DFT results

[r2SCAN] Sr2ZrRuO6 [I4/m], -3% biaxial strain in the (001) plane: spin polarisation near the Fermi level = -100 %, largest spin moment on one atom = 1.451 μB, mean in-plane stress, positive in tension = -10.54 GPa
[LDA] Mg₃Bi [No. 221]: energy of formation = -0.16 eV per atom